Calculated properties

Calculations on BaAl₂Se₄ (Cccm, #66) with DFT (PBEsol) yield a compression modulus of 31 GPa.

Calculations on ordered W₀.₅Mo₀.₅S₀.₅Se₁.₅ (P2₁/m, #11) with PET-OMat-S+D3(BJ) (machine-learned potential) yield a compression modulus of 54 GPa.

With PET-OMat-S (machine-learned potential), we obtain for MnFe₂Ni₃ (P4/mmm, #123) a compression modulus of 154 GPa.

Calculations on Li₂Cu₂In₈As₃PS₈ (Pm, #6) with PET-OMat-S (machine-learned potential) yield a compression modulus of 49 GPa.

With PET-OMAD-S (machine-learned potential), we obtain for Mg₂LaPt (Cmcm, #63) a compression modulus of 61 GPa.

With PET-MAD-S 1.6 (machine-learned potential), we obtain for Nb₂ZnAl₃ (P6₃/mmc, #194) a compression modulus of 140 GPa.

Calculations on ordered Rb₀.₆Li₀.₄I (Immm, #71) with PET-OMAD-S (machine-learned potential) yield a compression modulus of 14 GPa.

Calculations on CdCoOS (P4/nmm, #129) with DFT (PBEsol) yield a compression modulus of 93 GPa.

Calculations on ScZr₂Bi (Cmcm, #63) with PET-OMAD-S (machine-learned potential) yield a compression modulus of 77 GPa.

With DFT (PBEsol), we obtain for ZrNbMn2 (Fm-3m) a compression modulus of 198 GPa.

With MACE-MPA-0+D3(BJ) (machine-learned potential), we obtain for Ga2PbBr6 (R3) a compression modulus of 9 GPa.

With hybrid DFT (HSE06), we obtain for ordered Ga₀.₇₅Al₀.₂₅P₀.₅As₀.₅ (Fmm2, #42) a compression modulus of 82 GPa.

With DFT (PBEsol), we obtain for Zr₄AuGa (P4/mcc, #124) a compression modulus of 125 GPa.

With PET-OMat-S+D3(BJ) (machine-learned potential), we obtain for LiNaPb2BrCl5 (P1) a compression modulus of 21 GPa.

Calculations on NbVRu₂ (P4/mmm, #123) with PET-MAD-S 1.6 (machine-learned potential) yield a compression modulus of 191 GPa.

With PET-OMat-S (machine-learned potential), we obtain for Sn₃Ge₃S₄Te₂ (Cm, #8) a compression modulus of 24 GPa.